Calculated properties

HfSnS2Se2 in P2/m / PBE+D3(BJ) / volume 23.8 Å3/atom